DFT results

We ran r2SCAN on TiPd3Pt4 intermetallic in I4/mmm and found that its density of states at the Fermi level is 0.98 per eV per atom.

We ran r2SCAN on YZn4 intermetallic in Cmcm and found that its density of states at the Fermi level is 0.38 per eV per atom.

When YZnAl in Ima2 is calculated with r2SCAN, the density of states at the Fermi level is 0.45 per eV per atom.

We ran r2SCAN on Sc3CuAl3Si2 in P-62m and found that its density of states at the Fermi level is 0.44 per eV per atom.

When AgAu2In2 in P4/mbm is calculated with r2SCAN, the density of states at the Fermi level is 0.30 per eV per atom.

When Cu2GaSe2S in Cc is calculated with r2SCAN, the density of states at the Fermi level is 0.49 per eV per atom.

When YZr2Cu in P4mm is calculated with r2SCAN, the density of states at the Fermi level is 0.97 per eV per atom.

We ran r2SCAN on barium palladium copper silicide (BaPdCuSi2) in I-4m2 and found that its density of states at the Fermi level is 0.51 per eV per atom.

We ran r2SCAN on iron boride (Fe7B3) in P63mc and found that its density of states at the Fermi level is 0.36 per eV per atom.

When Zr4InC2S in P-6m2 is calculated with r2SCAN, the density of states at the Fermi level is 0.21 per eV per atom.

When magnesium ruthenium arsenide (MgRuAs) in Pnma is calculated with r2SCAN, the density of states at the Fermi level is 0.44 per eV per atom.

We ran r2SCAN on LaMn4Al8 intermetallic in I4/mmm and found that its density of states at the Fermi level is 0.34 per eV per atom.